Within r2SCAN meta-GGA, Y<sub>3</sub>Pd<sub>4</sub>(41-50) (space group R-3) is found to have an E<sub>vac</sub> − E<sub>F</sub> of 3.36 eV. Within r2SCAN meta-GGA, La<sub>2</sub>Pd<sub>6</sub>P<sub>3</sub>(10-10) (space group P-62m) is found to have an E<sub>vac</sub> − E<sub>F</sub> of 3.29 eV.